Task: estimate the DFT-r2SCAN result for V_O + H near the interface of amorphous Al2O3 on beta-Ga2O3(-201) (3.3 Å on the β-Ga2O3 side of interface 1) (remark: one site in one model; a metastable level in HSE06; the passivant doesn't stay bonded at the defect; the same calculation in HSE06 missed its lab check).
Answer: (+3/+2) charge transition level above the VBM of β-Ga2O3 2.12 eV and (+2/+1) charge transition level above the VBM of β-Ga2O3 0.38 eV

Task: estimate the DFT-r2SCAN result for an O atom (bonded to 4 In; 2.91 Å from the defect) at an O vacancy holding two H (charge 0; as two H on metals; the missing O was bonded to 3 In; nearest metals In at 1.8 Å, In at 2.3 Å, In at 2.4 Å, In at 3.1 Å and In at 3.3 Å) in amorphous In-Zn-O with In:Zn = 5:1 (remark: such values missed their lab check; a learned potential made the glass).
Answer: ¹⁷O quadrupolar coupling constant C_Q -2.87 MHz and asymmetry parameter of the nuclear quadrupole interaction 0.61

Q: What does TASK give for an O vacancy near the interface of amorphous HfO2 on monolayer WS2 (layer: amorphous HfO2, distance from interface 2: 5.1 Å, bonded atoms: 3 Hf) (remark: one site in one model; one charge is only metastable; the same calculation in HSE06 missed its lab check)?
A: The +1/0 transition energy above the valence-band top of single-layer WS2 is 2.43 eV.

Task: estimate the r2SCAN+rVV10 result for the band of the N-H stretch of weakly hydrogen-bonded NH bonded to two Si (one mode per cell) at the reacting site after the step N-H* + Hf(NMe2)4 → N-Hf(NMe2)3* + HNMe2 on Si3N4 (amorphous, surface NH2: 4.3 nm⁻², surface NH: 4.3 nm⁻²) (cell area 1.2 nm²) (remark: such values missed their lab check in r2SCAN+rVV10; one small patch, and a learned potential made the glass; the product may have lower forms).
Answer: harmonic vibrational wavenumber ν̃ 3592 cm⁻¹ and harmonic vibrational frequency upon H-to-D isotopic substitution 2628 cm⁻¹

Q: What does DFT-r2SCAN give for Hf on Al's site next to Hf on Al's site in wurtzite AlN (P63mc) (in its lowest form at each charge) (remark: not checked against measurements)?
A: The algebraically smallest eigenvalue of P_ij, the elastic dipole tensor, in the -1 charge state with E_F at the valence-band edge (positive if the crystal expands) is 14.4 eV, the intermediate principal value of the force dipole tensor (elastic dipole, positive for dilation of the crystal) in the -1 charge state, E_F at the valence band top is 32.2 eV and the P_max(q = -1, E_F = E_VBM), largest eigenvalue of the elastic dipole tensor (positive = expansion) is 35.5 eV.

Q: What does HSE06+D3(BJ)//r2SCAN+rVV10 give for a 1T-PtSe2-monolayer-supported Zn2 cluster (adsorption only, no surface reaction) (remark: the same calculation in r2SCAN+rVV10 missed its lab check)?
A: The heaped or upright minus flat-lying energy difference is 0.32 eV.

Task: estimate the optB86b-vdW on r2SCAN geometries result for iron diffusing by the vacancy mechanism in molybdenum silicide Mo3Si (Pm-3n, no. 223) (occupying the Mo lattice site, associated with a missing Mo atom) (remark: not checked against measurements).
Answer: solute–vacancy binding energy (positive = attractive) 0.17 eV

Q: What does PBEsol ΔSCF on r2SCAN geometries give for an yttrium–lithium defect pair (Y_Hf–Li_i) in monoclinic HfO2 (P2_1/c, no. 14) (charge 0, atom: Li with 5 O at 1.82 to 2.15 Å and 3 Hf at 2.43 to 2.85 Å, part of the defect) (remark: such values missed their lab check, which had only other elements)?
A: The Li 1s core-level shift with respect to Li_Hf in the -3 charge state is 0.72 eV.